Calculated properties

## Al3NiW2 [R-3m, No. 166], -4.5% uniaxial strain parallel to [0001]
LAK results
density of states within about 0.2 eV of the Fermi level: 0.355 states/eV per atom

## Hf3TiN4 [Pmmm]
HSE06 results
energy of formation: -1.76 eV/atom

## LaIrP [I41md]
PBEsol results
density of states within about 0.2 eV of the Fermi level: 0.609 states/eV per atom

## BaSrC2O6 [P21/m]
HSE06+BSE results
binding energy of the lowest direct exciton: 2.381 eV
refractive index at 589 nm with excitons: 1.730

## CoTi2 [I4/mcm, No. 140]
HSE06 results
remark: without LO-TO splitting
top optical phonon: 294 cm-1

## CaAs2O6 [C2/m, No. 12]
LDA results
hole mass (harmonic mean over directions): 1.887 m_e

## Cd2KCsSPo2 [Cm, No. 8], +2.4% (001) biaxial strain
r2SCAN+rVV10 results
volume: 37.0 Å³/atom

## CaB2HfO6 [R-3c, No. 167]
PBEsol results
static permittivity: 11.2

## GaFe [Pm-3m, No. 221]
LDA results
net moment: 0.32 μB/atom

## NiPtY [Imma, No. 74]
HSE06 results
calculated band gap: 0.00 eV

## PbSi3CGe3 [Amm2, No. 38]
HSE06 results
energy of formation: 0.53 eV/atom

## Al2In2AsBi3 [Pmm2]
LDA results
volume: 31.2 Å³/atom